Calculated properties

1. Sc2Fe2CoAl (C2/m): PET-OMat-S (machine-learned potential) bulk modulus 106 GPa
2. GdLuO$_{3}$ (#156), (1+1) SL: r2SCAN meta-GGA bulk modulus 153 GPa
3. YZrNi2Al (Imm2): PET-OMat-S (machine-learned potential) bulk modulus 107 GPa
4. CuFeNb$_{4}$ (#125), (1+1) SL: SevenNet-l3i5 (machine-learned potential) bulk modulus 174 GPa
5. rutile SnO2 (P42/mnm): rigid-ion Morse (force field) bulk modulus 214 GPa [lab value: bulk modulus 212.3 GPa (rutile)]
6. Cd$_{5}$ZnSeSTe$_{4}$ (P3m1), 1/1 superlattice: Stillinger-Weber (force field) bulk modulus 49 GPa
7. MoPt$_{2}$ (#139): GGA-PBEsol bulk modulus 286 GPa
8. ZnHfO3 (R3c): SevenNet-0+D3(BJ) (machine-learned potential) bulk modulus 187 GPa